amorphous form of In₂O₃, In atom (bonded to 6 O at 2.06 to 2.45 Å), quenched sample no. 2, free of defects by r2SCAN with semicore states (remark: such values missed their lab check, which had only other elements; a learned potential made the glass) -> C_Q(¹¹⁵In) -276 MHz
a-InGaZnO₄ obtained at a quenching rate of 3 K ps⁻¹, In atom (bonded to 5 O; 3.95 Å from the defect) at an O vacancy holding two H (charge +2; as one H on metal and a hydroxyl; the missing O was bonded to 1 In, 1 Ga and 1 Zn; nearest metals In at 2.0 Å, Ga at 2.0 Å, Zn at 2.5 Å, Zn at 2.9 Å and Ga at 2.9 Å) by LAK on r2SCAN geometries (remark: such values missed their lab check, which had only other elements; a learned potential made the glass) -> C_Q(¹¹⁵In) -140 MHz
amorphous oxide with a metal composition of In:Ga:Zn = 2:1:1, In atom (bonded to 5 O at 2.05 to 2.29 Å), quenched sample no. 3, free of defects by r2SCAN with semicore states (remark: such values missed their lab check, which had only other elements; a learned potential made the glass) -> C_Q(¹¹⁵In) 164 MHz
amorphous In-Zn mixed oxide with a molar In-to-Zn ratio of 5:1, In atom (bonded to 6 O; 3.79 Å from the defect) at an O vacancy holding two H (charge 0; as two H on metals; the missing O was bonded to 3 In; nearest metals In at 2.0 Å, In at 2.1 Å, In at 2.3 Å, In at 2.8 Å and In at 3.3 Å) by LAK on r2SCAN geometries (remark: such values missed their lab check, which had only other elements; a learned potential made the glass) -> C_Q(¹¹⁵In) 205 MHz